First-principles data

[r2SCAN+D4] orthorhombic AgLuOSe (Pcca): formation energy = -2.12 eV/atom
[r²SCAN] monoclinic Ag₂O₂Zn (C2/c): volume = 16.6 Å³/atom
[GGA-PBE] orthorhombic CuKO₂ (Cmcm): computed band gap = 0.84 eV
[HSE06] rhombohedral ScTe₃TlZn (R3m): computed least direct gap = 1.52 eV
[r2SCAN+rVV10] Tb3TiBi5 (Imm2): density = 9.47 g/cm³, energy above competing phases = 248 meV/atom, states at Fermi level = 0.28 per eV per atom
[r2SCAN+rVV10] monoclinic ClCuHgS (P2/m): density = 6.42 g/cm³, energy above competing phases = 1 meV/atom, cohesive energy = 2.83 eV/atom [experiment: ClCuHgS (orthorhombic): density = 6.16 g/cm³ (298 K, experimental density)]
[HSE06] LiAsO3 (R3c), no spin: computed least direct gap = 3.63 eV, density = 5.13 g/cm³ [experiment: LiAsO3 (C2/c): density = 3.66 g/cm³ (single crystal, pycnometry)]
[r²SCAN] Li2CuPO4 (Pmn21): density = 3.56 g/cm³, energy above competing phases = 55 meV/atom, cohesive energy = 4.85 eV/atom
[HSE06] orthorhombic InIr₃S₅ (Pmn2₁): computed least direct gap = 0.75 eV
[r²SCAN] hexagonal Au₂CaP₂Sr (P6₃/mmc): volume = 21.9 Å³/atom
[r2SCAN+D4] 2H-MoS2 (P63/mmc): density = 4.88 g/cm³, energy above competing phases = -256 meV/atom [experiment: density = 5060 kg/m³ (hexagonal, 298 K)]
[r²SCAN] monoclinic AgAsSe₂ (P2₁/c): density = 5.84 g/cm³, energy above competing phases = 42 meV/atom, cohesive energy = 2.81 eV/atom
[GGA-PBE] orthorhombic B₂CMn₂Mo (Cmmm): volume = 9.0 Å³/atom
[r2SCAN+rVV10] trigonal Be₂Mn₂S₅Zn (P3m1): volume = 17.8 Å³/atom
[r²SCAN] CsRbS (P63/mmc): magnetic moment = 0.00 μB/atom
[r²SCAN] tetragonal CuF₅Rb₃ (I4/mcm): volume = 18.8 Å³/atom